DFT results

According to scalar-relativistic r2SCAN, a two-atom system of uncharged Ca and Pd in free space (lowest-energy state found, μ > 0 for Pd(δ+) polarity) has a μ(R = 2 Å) of -4.09 D.
At the scalar-relativistic r2SCAN level, an isolated pair of neutral C and Te atoms (lowest electronic state found, positive if the Te end is positive) shows a μ(R = 0.45 Å) of 2.79 D, a μ(R = 0.5 Å) of 2.83 D, a μ(R = 0.6 Å) of 2.23 D, a μ(R = 0.7 Å) of -2.11 D, a μ(R = 0.8 Å) of -1.72 D and a μ(R = 0.9 Å) of -1.40 D.
According to scalar-relativistic r2SCAN, a two-atom system of uncharged Sb and Os in free space (lowest-energy state found, μ > 0 for Os(δ+) polarity) has a μ(R = 0.9 Å) of -2.05 D, a μ(R = 1 Å) of -1.39 D, a μ(R = 1.1 Å) of -0.96 D, a μ(R = 1.2 Å) of -0.71 D, a μ(R = 1.3 Å) of -1.93 D and a μ(R = 1.4 Å) of -1.51 D.
At the scalar-relativistic r2SCAN level, a two-atom system of uncharged Mn and Cu in free space (lowest-energy state found, μ > 0 for Cu(δ+) polarity) shows a μ(R = 0.25 Å) of -0.64 D, a μ(R = 0.3 Å) of -0.19 D, a μ(R = 0.35 Å) of -2.07 D, a μ(R = 0.4 Å) of -3.81 D, a μ(R = 0.45 Å) of -2.29 D and a μ(R = 0.5 Å) of -1.69 D.